Calculated properties

1. monoclinic HfO2 (space group P21/c), Y on Hf's site, net spin 1 μB at charge 0 and 0 μB at charge -1: HISS (remark: the same atoms are lower as another defect; the host also self-traps holes; such values missed their lab check) vertical photoionization energy (hole release from charge 0) 2.48 eV